Computed values

KTcAs (P4/nmm) was studied in r2SCAN meta-GGA, where its D_calc equals 4.03 g/cm^3, its decomposition energy (negative if stable) equals 61 meV atom⁻¹, its crystal binding energy relative to isolated atoms equals 3.67 eV/atom and its electronic DOS g(E_F) equals 0.55 per eV per atom.
Within r2SCAN+U, Cs2NaMnF6 (C2/m) is found to have a D_calc of 4.42 g/cm^3 and a decomposition energy (negative if stable) of -6 meV atom⁻¹.
monoclinic Ba3Cr2O8 (C2) was studied in r2SCAN+U+rVV10, where its D_calc equals 5.33 g/cm^3 and its decomposition energy (negative if stable) equals -58 meV atom⁻¹. Measurements on Ba3Cr2O8 (hexagonal, R-3m) find a density of 5.25 g/cm³ (298 K).
HfTi3Al2 (P-6m2) was studied in r2SCAN meta-GGA, where its D_calc equals 6.02 g/cm^3, its decomposition energy (negative if stable) equals 32 meV atom⁻¹, its crystal binding energy relative to isolated atoms equals 4.94 eV/atom and its electronic DOS g(E_F) equals 0.95 per eV per atom.
Within r2SCAN meta-GGA, tetragonal La3Mn2Si2H4 (I4/mmm) is found to have a D_calc of 5.27 g/cm^3, a decomposition energy (negative if stable) of 4 meV atom⁻¹, a crystal binding energy relative to isolated atoms of 4.07 eV/atom and an electronic DOS g(E_F) of 0.30 per eV per atom.
Within r2SCAN+U, Fe4SiO5(PO4)F (Pmn21) is found to have a D_calc of 4.04 g/cm^3 and a decomposition energy (negative if stable) of 42 meV atom⁻¹.
hexagonal BaThF6 (P-6m2) was studied in r2SCAN meta-GGA, where its D_calc equals 6.67 g/cm^3, its decomposition energy (negative if stable) equals 88 meV atom⁻¹ and its crystal binding energy relative to isolated atoms equals 5.95 eV/atom. As measured, BaThF6 (phase not stated) has a density of 6.7 g/cm³.
cubic CsCrCl3 (Pm-3m) was studied in r2SCAN+U+rVV10, where its D_calc equals 3.84 g/cm^3, its decomposition energy (negative if stable) equals 16 meV atom⁻¹ and its electronic DOS g(E_F) equals 0.18 per eV per atom.